DFT (LDA) gives a 2D slab of TaSe2 (uniaxially strained by +3% along a shortest lattice vector) a density of states within about 0.2 eV of the Fermi energy of 0.780 states/eV per atom, a strain energy per atom of 8.016 meV per atom and an in-plane uniaxial stress (+ tensile, − compressive) of 2.454 N/m. MACE-MPA-0 (machine-learned potential) predicts that monoclinic IrCoNi2Si4 (Pm) (biaxially strained by -1.5% in the (001) plane) has an average volume per atom of 12.5 Å³/atom. DFT (PBEsol) gives orthorhombic ZrTaW2Si8 (C222) a largest Ta–ligand distance in the first coordination shell of 3.247 angstrom. DFT (PBEsol) gives monoclinic Li4Co3OF8 (Cm) (biaxially strained by -1% in the (100) plane) a magnetization M of 0.56 μB per atom. HSE06@PBE predicts that monoclinic Pb2ZrSnO6 (Cm) has a calculated band gap of 3.69 eV. DFT (r2SCAN) predicts that orthorhombic InGa2As2Sb (Imm2) (biaxially strained by +2% in the (001) plane) has an average volume per atom of 27.1 Å³/atom. DFT (PBE) predicts that trigonal CdHgZn2S4 (P3m1) (remark: doubtful) has a mean electronic dielectric constant ε∞ of 7.029 and an isotropically averaged refractive index n(λ → ∞) of 2.651. DFT (r2SCAN) gives monoclinic WTi3Si2Ge2 (Pm) (biaxially strained by -3.6% in the (001) plane) an average volume per atom of 14.7 Å³/atom. DFT (PBEsol) predicts that Rb2PbCuBr6 (Fm-3m) has a formation enthalpy of -1.18 eV/atom. HSE06@PBE predicts that monoclinic InGa3Al2N6 (Cm) ([010] axis strained uniaxially by +2%) has a calculated band gap of 3.03 eV. r2SCAN+D3(BJ) gives monoclinic Hf3ZrS5Se3 (Cm) (biaxially strained by -1% in the (100) plane) a hole effective mass mh* harmonically averaged over directions of 0.293 m_e, a strain energy per atom of 2.481 meV per atom and a half-trace of the in-plane stress tensor (compression negative) of -1.697 GPa. GFN1-xTB (tight binding) gives tetragonal Al4PSbAs2 (I-4) (biaxially strained by +0.8% in the (110) plane) an average volume per atom of 22.5 Å³/atom. DFT (PBEsol) gives rhombohedral BePbSSe (R3m) an average volume per atom of 24.2 Å³/atom. rev-vdW-DF2 gives hexagonal ZnSiN2 (P-6m2) (at p = 6 GPa) an average volume per atom of 11.1 Å³/atom. DFT (PBE) gives a sheet of PtS2 (+4.8% biaxial strain in its plane) an E_vac − E_CBM of 4.82 eV. DFT (PBE) gives InGaO3 (R3c) (remark: without LO-TO splitting) a highest phonon wavenumber at q = 0 (without LO–TO splitting) of 604 1/cm. HSE03 gives orthorhombic SiSnO4 (Cmmm) a calculated lowest direct bandgap of 3.738 eV. PW91 predicts that Heusler LuCu2In (Fm-3m) (remark: doubtful: it includes the strain energy of another functional's geometry) has a formation enthalpy of -0.29 eV/atom. DFT (r2SCAN) predicts that rhombohedral Ba2CrTeO6 (R-3m) has a magnetization M of 0.00 μB per atom. PET-OMat-S (machine-learned potential) gives monoclinic Nb3IrSi4 (Pm) a bulk modulus of 187 GPa. r2SCAN+D3(BJ) gives monoclinic Re4Se3Te5 (Pm) a ρ of 9.567 g/cm3, an average nearest-neighbor distance ⟨dNN⟩ of 2.602 angstrom, an a-axis lattice constant of 6.059 angstrom, a b lattice parameter of 3.387 angstrom, a lattice constant c of 13.71 angstrom and a β (conventional cell) of 91.52 °. DFT (PBEsol) predicts that orthorhombic Rb2Au2I3Cl3 (Fmm2) (remark: doubtful: it includes the strain energy of another functional's geometry) has a formation enthalpy of -0.93 eV/atom. DFT (PBEsol) gives trigonal Fe3Co2Mn (P-3m1) (biaxially strained by +1% in the (0001) plane) a density of states within about 0.2 eV of the Fermi energy of 0.977 states/eV per atom, a spin polarisation of the electronic states near the Fermi level of 30.86 %, a largest local magnetic moment (spin contribution) of 2.554 μ_B, a strain energy per atom of 2.743 meV per atom and a half-trace of the in-plane stress tensor (compression negative) of 4.077 GPa. DFT (PBEsol) predicts that tetragonal BaCaTi2O6 (P4/mmm) ([100] axis strained uniaxially by +2.25%) has a lattice constant c of 7.780 angstrom, a ρ of 5.052 g/cm3, an average nearest-neighbor distance ⟨dNN⟩ of 2.102 angstrom, a shortest Ca–neighbor distance in the first coordination shell of 2.667 angstrom, a largest Ca–ligand distance in the first coordination shell of 2.793 angstrom and an avg. transverse strain εT of -0.553 %.